{"formula": "step in which adsorbed CH3NC(CH3)O and adsorbed O react to give adsorbed CH3NC(CH2)O and adsorbed OH on Ru(10-11)", "xc": "RPBE//rev-vdW-DF2", "remark": "not checked against measurements", "ΔEr (each adsorbed species calculated separately) [eV]": 0.47}
{"formula": "surface reaction SiH3SiH2_ads → SiH3_ads + SiH2_ads over Mo(321)", "xc": "r2SCAN+rVV10//rev-vdW-DF2", "remark": "not checked against measurements; an adsorbate has partly split", "ΔEr (each adsorbed species calculated separately) [eV]": -1.28}
{"formula": "α-cristobalite SiO2(101) terminated by 4.9 non-geminal single silanol groups per nm²", "case": "reaction O-Hf(C5H5)(NMe2)2* + O3 → O-Hf(NMe2)2(C5H5O3)* (oxidant's insertion; following O-H* + HfCp(NMe2)3 → O-Hf(C5H5)(NMe2)2* + HNMe2; the grafted Hf is bonded to one O of the surface), lateral cell area of 1.63 nm²", "xc": "rev-vdW-DF2//r2SCAN+rVV10", "remark": "not checked against measurements", "E(product) − E(separated reactants) [eV]": -0.65, "reaction energy at the most stable site found, from separated reactants to product [eV]": -0.83}